Calculated properties

| Formula | Space group | Functional | Result |
|---|---|---|---|
| Fe(SeO4)F | C2/c, no. 15 | r2SCAN+U | maximum atomic magnetic moment μ_max 4.04 μB; μ_0M_s 0.00 T; energy gain of the FM state over the most stable alternative spin configuration -60 meV per magnetic atom |
| YFe6Ga6 | Immm | r2SCAN meta-GGA | density ρ 7.57 g/cm³; signed distance to the hull of all other phases (positive above) -4 meV/atom; cohesive energy per atom 4.06 eV/atom; density of states at the Fermi level 0.42 per eV per atom |
| LuO(OH) | Pnma, no. 62 | r2SCANh | total magnetic moment per atom 0.00 μ_B/atom |
| MgF2·5H2O | C2/c | DD-r2SCANH | calculated band gap Eg 10.86 eV |